Calculated properties

compound, symmetry, method, result, measured
AcPaO4, Pmmn, r²SCAN, density 9.68 g/cm3; energy relative to competing phases 27 meV atom⁻¹; cohesive energy 7.43 eV/atom, -
monoclinic F7GeMn, P21, r2SCAN+U+rVV10, density 4.40 g/cm3; energy relative to competing phases 34 meV atom⁻¹, -
cubic F3InK, Fm-3m, r²SCAN, density 3.62 g/cm3; cohesive energy 3.82 eV/atom, -
cubic strontium cobaltite, -, GGA-PBE, density 5.74 g/cm3; energy relative to competing phases 112 meV atom⁻¹; cohesive energy 4.89 eV/atom; electronic density of states at the Fermi level N(EF) 0.65 per eV per atom, "density = 5.605 g/cm³ (perovskite, from unit-cell volume)"
TiTaVB6, R3m, GGA-PBE, density 7.41 g/cm3; energy relative to competing phases 15 meV atom⁻¹; cohesive energy 7.08 eV/atom; electronic density of states at the Fermi level N(EF) 0.30 per eV per atom, -
LaCd4Bi4, C2/m, r²SCAN, density 7.77 g/cm3; energy relative to competing phases 57 meV atom⁻¹; cohesive energy 2.17 eV/atom; electronic density of states at the Fermi level N(EF) 0.30 per eV per atom, -
orthorhombic AcLuS3, Pnma, r²SCAN, density 6.49 g/cm3; energy relative to competing phases -42 meV atom⁻¹; cohesive energy 5.82 eV/atom, -
rhombohedral CuF6Fe, R32, GGA-PBE, density 3.63 g/cm3; energy relative to competing phases -15 meV atom⁻¹; cohesive energy 3.72 eV/atom, -
monoclinic BiCl6Cs2K, P21/c, r2SCAN+rVV10, density 3.49 g/cm3; energy relative to competing phases 7 meV atom⁻¹; cohesive energy 3.24 eV/atom, -
hexagonal O4OsRb2, P63/mcm, r²SCAN, density 5.65 g/cm3; energy relative to competing phases -46 meV atom⁻¹; cohesive energy 4.55 eV/atom, -
La2ZnSb4, P-4m2, r²SCAN, density 6.81 g/cm3; energy relative to competing phases -24 meV atom⁻¹; cohesive energy 3.73 eV/atom; electronic density of states at the Fermi level N(EF) 0.39 per eV per atom, -
Ba2PdWO6, Fm-3m, r2SCAN+U, density 7.77 g/cm3, -
orthorhombic ErGeIr, Pnma, GGA-PBE, density 12.90 g/cm3; electronic density of states at the Fermi level N(EF) 0.34 per eV per atom, -
tetragonal CuSb6Th3, P4/nmm, r²SCAN, density 8.98 g/cm3; energy relative to competing phases 32 meV atom⁻¹; cohesive energy 4.52 eV/atom; electronic density of states at the Fermi level N(EF) 0.36 per eV per atom, -
orthorhombic AgK2S4Ta, Fddd, r2SCAN+rVV10, density 3.81 g/cm3; energy relative to competing phases -4 meV atom⁻¹; cohesive energy 4.39 eV/atom, -
LiGdTe2, R-3m, r²SCAN, density 5.90 g/cm3; energy relative to competing phases -25 meV atom⁻¹; cohesive energy 4.04 eV/atom, -
trigonal Cl3MgSeTi, P3m1, r2SCAN+U+rVV10, density 3.14 g/cm3; energy relative to competing phases 33 meV atom⁻¹, -
orthorhombic BaBiCs, Pnma, r²SCAN, density 5.21 g/cm3; energy relative to competing phases -52 meV atom⁻¹; cohesive energy 2.59 eV/atom, -
cubic CsF6NiY, F-43m, r2SCAN+U, density 4.30 g/cm3; energy relative to competing phases 100 meV atom⁻¹, -
trigonal lutetium oxyselenide (Lu2O2Se), P-3m1, GGA-PBE, density 9.25 g/cm3; cohesive energy 6.45 eV/atom, -
high-temperature Ir2LaSi2, -, r²SCAN, density 10.93 g/cm3; energy relative to competing phases 23 meV atom⁻¹; cohesive energy 6.61 eV/atom; electronic density of states at the Fermi level N(EF) 0.54 per eV per atom, -
triclinic HN2O4S4, P-1, r2SCAN+D4, density 2.26 g/cm3; energy relative to competing phases 192 meV atom⁻¹, -
rhombohedral AsP3S4, R3m, r2SCAN+D4, density 2.20 g/cm3; energy relative to competing phases 204 meV atom⁻¹, -
orthorhombic CdCsSe3Sm, Cmcm, GGA-PBE, density 5.18 g/cm3; energy relative to competing phases -12 meV atom⁻¹, "density = 5.529 g/cm³ (orthorhombic, 153 K, calculated from X-ray cell)"